Simulation summary

| Compound | Symmetry | Case | Method | on-site spring constant k_min of sodium in the most compliant direction [eV/Å²] | Intermediate principal on-site spring constant k_mid of sodium [eV/Å²] | on-site force constant of Na along the stiffest direction [eV/Å²] |
|---|---|---|---|---|---|---|
| wurtzite ZnO | P63mc | interstitial sodium atom, q = +1 | r2SCAN | 8.6 | 12.3 | 12.3 |